Computed values

LaLu3S4TeSe (space group P1, No. 1) by DFT-PBEsol -> compression modulus 48 GPa
Mg2ZnBN3 (space group P63/mmc, No. 194) by DFT-PBEsol -> min. optical phonon freq. at Γ (imag. as negative) 26.59 cm^-1
HfGe4SiN8 (space group R3m) by mBJ -> CBM effective mass 0.26 m_e
BeMg3S2Se2 (space group R3m, No. 160) by r2SCAN+rVV10 (remark: doubtful: it includes the strain energy of another functional's geometry) -> ΔE_f -1.4 eV per atom
zinc silicon nitride (space group P3m1, No. 156) by LDA+U -> calculated E_g (direct) 1.092 eV
rubidium copper selenide RbCuSe (space group P-6m2, No. 187) by MN15-L -> calculated VBM–CBM gap 0.4 eV
CaH4O2BrCl (space group Cm, No. 8), lattice parameters set to SrH4O2BrCl values by DFT (r2SCAN) -> min. optical phonon freq. at Γ (imag. as negative) 40.76 cm^-1
intermetallic ZrV2Nb3 (space group Imm2, No. 44) by DFT-PBEsol -> ΔE_f 0.1 eV per atom
double perovskite strontium aluminum niobate, (110) plane strained biaxially by +1% by hybrid DFT (HSE06) -> calculated E_g (direct) 4.419 eV
CsKWO2F4 (space group Cm), +3% biaxial strain in the (001) plane, other dimensions held by r2SCAN+D3(BJ)-ATM -> average ε_∞ 2.342, directionally averaged long-wavelength refractive index 1.530
CdSiN2 (space group I-42d, No. 122), (001) in-plane biaxial strain of -2.25%, no out-of-plane cell relaxation by PET-OMAD-S (machine-learned potential) -> strain energy per atom 16.17 meV per atom, mean in-plane normal stress in the tension-positive convention -10.35 GPa
SnGeSiN4 (space group Imma, No. 74) by SCAN (remark: doubtful: it includes the strain energy of another functional's geometry) -> ΔE_f -0.2 eV per atom
scandium gallium aluminum nitride ScGaAl2N4 (space group P3m1, No. 156), 6 GPa by DFT (r2SCAN) -> min. optical phonon freq. at Γ (imag. as negative) 109.9 cm^-1, average lattice thermal conductivity at 300 K 78.72 W m-1 K-1, κ_lat ⊥ c at 300 K 100.6 W m-1 K-1, c-axis κ_lat at 300 K 34.87 W m-1 K-1, lattice thermal conductivity (κ_xx + κ_yy + κ_zz)/3 at 300 K with one isotope per element 80.78 W m-1 K-1
ordered BaS0.2Se0.8 (space group Immm, No. 71), +2.4% strain along the [010] axis, no transverse cell relaxation by DFT (r2SCAN) (remark: without LO-TO splitting) -> maximum zone-center phonon frequency (no LO-TO splitting) 195 cm^-1
Ba2Lu2AgAuSe2Te4 (space group Amm2, No. 38) by PET-OMAD-S (machine-learned potential) -> V/N 29 Å3/atom
intermetallic RhCo4 (space group I4/m, No. 87) by BEEF-vdW -> magnetic moment 1.6 μB/atom
lanthanum iron zinc oxide La2FeZnO6 (space group R-3, No. 148) by DFT (r2SCAN) (remark: doubtful) -> min. optical phonon freq. at Γ (imag. as negative) -54.84 cm^-1
MgCdSe2 (space group P-4m2), -1.5% biaxial strain in the (100) plane by DFT (r2SCAN) -> static dielectric constant 8
strontium hexafluorogermanate (space group Fm-3m, No. 225) by DFT (r2SCAN) -> calculated E_g (direct) 7.199 eV
V3Mo3Ge2Si (space group P-62m, No. 189) by hybrid DFT (HSE06) -> ΔE_f -0.3 eV per atom
tin zinc selenide SnZnSe2 (space group R3m, No. 160) by r2SCAN+rVV10 (remark: doubtful) -> CBM effective mass 0.36 m_e
B2NP (space group Pmn21, No. 31), 12 GPa by GFN1-xTB (tight binding) -> V/N 8 Å3/atom
intermetallic Rh8CoNi (space group P2/m, No. 10) by AM05 -> magnetic moment 0.3 μB/atom
Cu2SnBr6 (space group R-3), at 2 GPa by HSE06+D3 -> lattice parameter a 6.597 Å, lattice parameter c 18.25 Å, density 5.254 g/cm³, average nearest-neighbor distance 2.397 Å, minimum first-shell distance around Sn 2.614 Å, maximum first-shell Sn–neighbour separation r_max 2.614 Å